Computed values

At the PET-MAD-S 1.6 (machine-learned potential) level, cubic BaTiO3 [Pm-3m, no. 221] shows a bulk modulus of 169 GPa. Experimentally, it has a bulk modulus of 200 GPa (cubic perovskite). At the SevenNet-l3i5 (machine-learned potential) level, Pb2ZrHfO6 [P4/mmm] shows a bulk modulus of 159 GPa. According to DFT (PBE), rock-salt SnC has a bulk modulus of 118 GPa. According to DFT (PBE), Pd has a bulk modulus of 169 GPa. In the lab, Pd (Fm-3m) shows a bulk modulus of 190.9 GPa (fcc).